Formula; Symmetry; Case; Method; Remark; Result
dissociative electron attachment to gas-phase IrH2Cl yielding H⁻ and IrHCl; -; -; r2SCAN-D4//ωB97X-D3(BJ); not checked against measurements; reaction threshold energy from thermochemistry at 0 K 2.50 eV
bare Ru(0001); -; "reaction MoO2Cl2 → MoO2Cl2* (between the inhibitors) at a full inhibitor layer of trimethoxy(propyl)silane (bound by Si(nPr)(OMe)3 → SiC6H15O3* + ½ H2; 1.9 per nm²), 1.57 nm² cell, gas at 10 Pa"; transition-state theory on optB88-vdW//r2SCAN+rVV10; "not checked against measurements; from a constrained structure, not a true saddle; the adsorbed precursor is ionized, so this holds only at about one per cell; the inhibitors move aside, over an unknown barrier; the product can fall back, so it assumes a further step that takes 1 s; the top may be a constrained point on the way into the layer; with estimated vibrations"; "base-10 logarithm of the per-site net rate in s⁻¹ at 250 °C, assuming no competing reactions 1.3; base-10 logarithm of the per-site net rate in s⁻¹ at 400 °C, assuming no competing reactions -1.9; base-10 logarithm of the per-site net rate in s⁻¹ at 550 °C, assuming no competing reactions -4.0"
gas-phase ion-pair formation e⁻ + BMe2(OMe) → BMe2⁺ + OCH3⁻ + e⁻; -; -; r2SCAN-D4//ωB97X-D3(BJ); not checked against measurements; reaction threshold energy from thermochemistry at 0 K 10.20 eV
free-standing (01-11) film of 6 cation layers cut from hexagonal (P-3m1) La2O3; -; indexed on a 3.9 × 3.9 × 6.1 Å cell, 2×1 cell, with 1 × (O replaced by 2 F) on each face per 55 Å² cell; r2SCAN+rVV10; "the same calculation in HSE06 missed its lab check; the k-mesh can miss a band edge"; average bulk-referenced IP of the two surfaces 5.94 eV
a-InGaZnO4; -; O atom (bonded to 2 Ga and 1 Zn at 1.84 to 1.98 Å) (the lower in coupling of 2 such), pristine structure from quench run 7; r2SCAN with semicore states; "such values missed their lab check; a learned potential made the glass; the sign means little, as η is near 1"; ¹⁷O NMR quadrupolar coupling parameter C_Q 5.07 MHz
gas-phase reaction SiMe3(StBu) → SiMe3(SH) + Me2C=CH2; -; -; PBE0-D3(BJ); not checked against measurements; "Δ‡H at 298 K (one step) 216.7 kJ mol⁻¹; entropy of activation at 298 K and 1 bar (one step) 22 J/(mol K)"
amorphous oxide with a metal composition of In:Ga:Zn = 1:3:6; -; In atom (bonded to 5 O at 2.03 to 2.47 Å), pristine structure from quench run 1; r2SCAN with semicore states; "such values missed their lab check, which had only other elements; a learned potential made the glass"; C_Q (e²qQ/h) of ¹¹⁵In 294 MHz
an isolated pair of neutral Br and In atoms; -; lowest electronic state found, relative to the separate atoms; scalar-relativistic PBE0; not checked against measurements; "V(r = 0.7 Å) 848.5 eV; V(r = 0.8 Å) 519.5 eV; V(r = 0.9 Å) 317.1 eV; V(r = 1 Å) 196.7 eV; V(r = 1.1 Å) 125.0 eV; V(r = 1.2 Å) 81.10 eV"
amorphous oxide with a metal composition of In:Ga:Zn = 2:1:1; -; In atom (bonded to 5 O at 2.11 to 2.37 Å), pristine structure from quench run 4; HSE06 on r2SCAN geometries; "such values missed their lab check, which had only other elements; a learned potential made the glass"; C_Q (e²qQ/h) of ¹¹⁵In -221 MHz
2H-WS2; P6_3/mmc; W-site Ge (Ge_W); G0W0@r2SCAN + r2SCAN+rVV10 relaxation energies; "not converged with the cell's size; not checked against measurements"; E(2−/−) - E_VBM 0.99 eV
H2PO4⁻-mediated W–O bond scission in the WO3 model cluster WO2(OH)-OWO2OH in water; -; 3 additional explicit waters, etchant concentration 1 mol/L, via initial coordination of the entering group to the metal; ωB97M-V/SMD//B3LYP-D4; "this method missed its lab check; in ωB97M-V/SMD it lies below a neighboring minimum, so is no barrier from that side; includes the metal's uptake of water; the metal may hold too few waters; forms with a further bridge, which can be much lower, were left out"; ΔG‡(TS1) vs. separated reactants (W–O formation + H transfer, 25 °C) -26.9 kJ mol⁻¹
hydroxyl-covered monoclinic HfO2(-111) with OH densities of 2.3 nm⁻² (terminal) and 2.3 nm⁻² (bridging); -; "surface O atom (bonded to H and Hf, and to Si of the adsorbate; 0.6 Å above the adsorbate-free surface's top heavy atom) beside reacted SiMe3Cl (split into C3H9Si (on O) and Cl (on Hf)), surface coverage 0.76 nm⁻²"; r2SCAN ΔSCF on r2SCAN+rVV10 geometries; "its lab check passed, but had no case like this; other products may be lower"; "EB(O 1s) (adsorbate-free surface E_vac = 0, calibrated to one experimental line) 538.20 eV; O 1s binding energy shift relative to the substrate peak 3.00 eV; O 1s BE shift from the substrate line (initial-state part only) 1.56 eV; final-state relaxation term in BE(O 1s) − BE(substrate O 1s) 1.44 eV"